Simulation summary

compound; symmetry; theory; absorption of a small sphere in water (400 to 700 nm) [μm²/μm³]; absorption of a small sphere in water (700 to 1350 nm) [μm²/μm³]
C3 Hf1 Nb2; P-3m1, #164; r2SCAN; 16; 8.0